First-principles data

formula; space group; functional; remark; result
MgMoRh2; #123; r2SCAN meta-GGA; -; "mean Bader basin volume V_Bader of Mg 5.2 Å³; mean Bader basin volume V_Bader of Mo 13.3 Å³; mean Bader basin volume V_Bader of Rh 20.1 Å³"
MnRuPtZn; #216; r2SCAN + SOC; -; "magnetic anisotropy energy density 5.39 MJ/m³; MCA energy 1.9 meV per magnetic atom"
C12H16Cs2N12O16Zn; C2/m; r2SCAN+rVV10; -; "electric field gradient V_zz at Cs 7.62 ×10²¹ V/m²; EFG asymmetry (Cs) 0.50; magnitude of the Cs quadrupole coupling constant 0.632 MHz; max. NQR freq. (Cs) 0.132 MHz; electric field gradient V_zz at Zn 1.60 ×10²¹ V/m²; EFG asymmetry (Zn) 0.64"
EuHgGeSe4; #40; r2SCAN+rVV10; -; "largest magnetic moment from the spin density integrated over an atomic sphere 6.83 μ_B; altermagnetic stabilisation energy, min E_other − min E_AM -0.4 meV per magnetic atom"
Ta3InC; #63; r2SCAN meta-GGA; metallic, and in good metals electrons carry most of the heat; "Pugh's ratio B/G 2.55; longitudinal sound velocity 4.61 km/s; shear sound velocity 2.34 km/s; mean sound speed 2.62 km/s; Debye characteristic temperature 310 K; theoretical minimum κ_L 0.81 W/m·K"
CoNi2AuAl4; #166; r2SCAN meta-GGA; -; "ω_p 4.60 eV; root mean square (RMS) electron velocity on the Fermi surface 6.52 ×10⁵ m/s; ρλ 16.0 ×10⁻¹⁶ Ω m²; ω_p,min 2.71 eV; maximum Drude plasma frequency 5.30 eV; ρλ product along the best axis 12.1 ×10⁻¹⁶ Ω m²"
CaLaY2Te4; #10; r2SCAN+rVV10; -; "Ca-3d N(E_F) per eV per Ca atom 0.29; La-5d N(E_F) per eV per La atom 0.88; La-4f N(E_F) per eV per La atom 0.24; Y-4d N(E_F) per eV per Y atom 1.04; Te-5s N(E_F) per eV per Te atom 0.005; Te-5p N(E_F) per eV per Te atom 0.068"
CsLi3At4; #6; r2SCAN+rVV10; -; "cesium 5p occupation number per atom 6.0; DOS-weighted average of E − E_VBM over occupied Cs 5p states -7.77 eV; astatine 6p occupation number per atom 5.7; DOS-weighted average of E − E_VBM over occupied At 6p states -1.15 eV"